Calculated properties

crystal & symmetry & functional & result \\
\hline
Cs3Pb2CuF9 & C2/m & r2SCAN & electron mass (at 3° from [101]) 2.8 m_e; electron mass (along b) 6.2 m_e; electron mass (at 16° from [10−1]) 42 m_e \\
C6H11N7O4 & P-1, No. 2 & r²SCAN+rVV10 & electron mass (at 7° from b) 2.5 m_e; electron mass (at 8° from the normal to the bc plane) 3.5 m_e \\
F6In2NaV & R-3m, No. 166 & r²SCAN+U & electron mass (in the ab plane) 13 m_e; electron mass (along c) 29 m_e \\
Pb4(CO3)Cl6·H2O & P21/m, No. 11 & r²SCAN+rVV10 & electron mass (at 5° from the normal to the bc plane) 0.45 m_e; electron mass (along b) 0.63 m_e; electron mass (at 5° from c) 0.69 m_e \\
Sr2GaO3Cl & P4/nmm & r2SCAN & electron mass (in the ab plane) 0.31 m_e; electron mass (along c) 1.6 m_e \\
C16H10ClCuN5O & P-1, No. 2 & r²SCAN+rVV10 & electron mass (at 2° from [011]) 1.4 m_e; electron mass (at 3° from the normal to the bc plane) 3.1 m_e; electron mass (at 12° from [01−1]) 18 m_e \\
C16H20FNO2 & P1, No. 1 & r²SCAN+rVV10 & electron mass (at 10° from b) 5.5 m_e; electron mass (at 10° from the normal to the bc plane) 9.3 m_e; electron mass (at 3° from the normal to the ab plane) 19 m_e \\
C2CoLuO6 & R-3, No. 148 & r²SCAN+U & electron mass (in the ab plane) 0.94 m_e; electron mass (along c) 1.2 m_e \\
GeNaSe3V & P21/m, No. 11 & r²SCAN+rVV10 & electron mass (along b) 4.0 m_e; electron mass (at 6° from the normal to the ab plane) 4.2 m_e; electron mass (at 6° from a) 9.4 m_e \\
Rb3Te6UY2 & C2/m, No. 12 & r²SCAN+rVV10 & electron mass (along a) 0.41 m_e; electron mass (along b) 0.41 m_e; electron mass (normal to the ab plane) 0.72 m_e \\
N6OP4 & Pc, No. 7 & r2SCAN & electron mass (at 3° from [10−1]) 0.64 m_e; electron mass (along b) 1.2 m_e; electron mass (at 23° from [101]) 1.4 m_e \\
BeCl4CsRb & P21/m, No. 11 & r²SCAN+rVV10 & electron mass (along [10−1]) 0.41 m_e; electron mass (along b) 0.41 m_e; electron mass (at 25° from [101]) 0.43 m_e \\
AuCuF5 & C2/c, No. 15 & r²SCAN+rVV10 & electron mass (at 11° from [101]) 7.4 m_e; electron mass (along b) 8.2 m_e; electron mass (at 13° from [10−1]) 50 m_e \\
Cl6MgPuRb & P-31c, No. 163 & r²SCAN+rVV10 & electron mass (in the ab plane) 43 m_e \\
NaO8S2Sc & C2/m, No. 12 & r2SCAN & electron mass (along b) 1.5 m_e; electron mass (along a) 3.6 m_e \\
C14H12N2O4 & P-1 & r²SCAN+rVV10 & electron mass (at 11° from a) 2.1 m_e; electron mass (at 2° from [11−1]) 9.6 m_e \\
Br9C2Er5 & P21/c, No. 14 & r²SCAN+rVV10 & electron mass (at 16° from the normal to the ab plane) 2.4 m_e; electron mass (at 16° from a) 23 m_e \\
TlAc2US6 & R3 & r²SCAN+rVV10 & electron mass (in the ab plane) 14 m_e; electron mass (along c) 5.5 m_e \\
Ba5OSSb2 & P4/mmm, No. 123 & r²SCAN+rVV10 & electron mass (in the ab plane) 0.22 m_e; electron mass (along c) 0.99 m_e \\
Cd2Cl5Rb & Cmcm, No. 63 & r²SCAN+rVV10 & electron mass (along c) 0.42 m_e; electron mass (along a) 0.43 m_e; electron mass (along b) 0.59 m_e \\
Ba2MgIn2P4 & C2/m & r²SCAN+rVV10 & electron mass (along b) 0.29 m_e; electron mass (at 28° from the normal to the ab plane) 0.31 m_e; electron mass (at 7° from [10−1]) 1.9 m_e \\
K5OIBr2 & Immm & r²SCAN+rVV10 & electron mass (along a) 0.37 m_e; electron mass (along b) 0.41 m_e; electron mass (along c) 0.42 m_e \\
C25H20Cl4O8S4Si & I-4, No. 82 & r²SCAN+rVV10 & electron mass (in the ab plane) 28 m_e; electron mass (along c) 40 m_e \\
banalsite (Al4BaNa2O16Si4) & Iba2, No. 45 & r2SCAN & electron mass (along b) 0.48 m_e; electron mass (along c) 0.49 m_e; electron mass (along a) 0.49 m_e \\